Calculated properties

ωB97M-V/C-PCM//B3LYP-D4 run on Si–O bond cleavage in SiF3-OSiH3 (a cluster model of SiO2) by F⁻ in aqueous solution, explicit solvation by 6 further H2O, 1 mol dm⁻³ etchant, by an associative mechanism (remark: this method missed its lab check; in ωB97M-V/SMD it lies below a neighboring minimum, so is no barrier from that side) finished: ΔG(separated reactants → H-transfer TS3) at 25 °C = -16.2 kJ/mol, free energy of the H-transfer transition state TS4 relative to the isolated reactants at 25 °C = -16.9 kJ/mol
ωB97M-V/C-PCM//B3LYP-D4 run on HF-mediated Ga–As bond scission in the GaAs model cluster Ga(OH)2(H2O)-AsH2 in water, 4 additional explicit waters, etchant concentration 1 mol/L, via initial coordination of the entering group to the metal (remark: this method missed its lab check; in ωB97M-V/SMD it lies below a neighboring minimum, so is no barrier from that side; includes the metal's uptake of water; the metal may hold too few waters) finished: free energy of the third transition state (Ga-As bond breaking) with respect to the isolated reactants at 25 °C = -2.3 kJ/mol